Computed values

With PBEsol, we obtain for La$_2$CuVO$_6$ in No. 123 a net magnetic moment μ of 0.08 μ_B/atom.
With r2SCAN, we obtain for Na$_2$NiCl$_4$ in No. 141 (FM) a net magnetic moment μ of 0.29 μ_B/atom.